{"formula": "amorphous InGaZnO4 of low density (4.75 g/cm³)", "case": "Zn atom (bonded to 4 O; 2.78 Å from the defect) at an O vacancy (charge 0; the missing O was bonded to 1 Ga and 2 Zn; nearest metals Ga at 1.5 Å, Zn at 1.7 Å, Zn at 2.8 Å, In at 3.1 Å and Ga at 3.6 Å)", "xc": "r2SCAN", "remark": "not checked against measurements; a learned potential made the glass; with the core hole its sign may differ", "initial-state Zn 1s binding energy relative to the average for zinc in the defect-free film [eV]": -0.05, "Zn 1s binding energy shift without final-state effects, relative to the same atom in the absence of the defect [eV]": 0.41}